DFT results

r²SCAN run on Au2Na5Ag [P-4m2] (remark: doubtful: the cell and its end members may not have kept one structure) finished: energy of mixing ΔE_mix (reference states: AuAg₃ and AuNa₃, both in space group I4/mmm) = -14.58 meV per atom
GGA-PBEsol run on AgNa₂Au [I-4m2] (remark: doubtful: the cell and its end members may not have kept one structure) finished: energy of mixing ΔE_mix (reference states: AuAg₃ and AuNa₃, both in space group I4/mmm) = -8.916 meV per atom